Calculated properties

[r2SCAN] In-Zn-O in the amorphous phase (In:Zn at. ratio 1:1), O atom (neighbours Zn at 1.85 Å (which has 4 O), In at 2.13 Å (6 O), In at 2.19 Å (6 O); 3.82 Å from the defect) at an O vacancy (charge 0; the missing O was bonded to 4 In; nearest metals In at 1.7 Å, In at 2.2 Å, In at 2.3 Å, In at 2.6 Å and Zn at 3.1 Å) (remark: such values missed their lab check; a learned potential made the glass; includes a lasting rearrangement of the glass): nuclear quadrupole coupling constant C_Q of ¹⁷O = 2.38 MHz, EFG tensor asymmetry = 0.42
[HSE06 on r2SCAN geometries] Ga-Zn-O in the amorphous phase (Ga:Zn at. ratio 2:1), O atom (neighbours Ga at 1.90 Å (which has 4 O), Zn at 1.98 Å (4 O), Zn at 2.05 Å (4 O), Zn at 2.10 Å (4 O); 1.75 Å from the defect) at an O vacancy (charge +2; the missing O was bonded to 2 Ga and 2 Zn; nearest metals Ga at 1.8 Å, Zn at 2.3 Å, Zn at 2.6 Å, Ga at 2.6 Å and Zn at 3.0 Å) (remark: such values missed their lab check; a learned potential made the glass; includes a lasting rearrangement of the glass): nuclear quadrupole coupling constant C_Q of ¹⁷O = -5.93 MHz, EFG tensor asymmetry = 0.69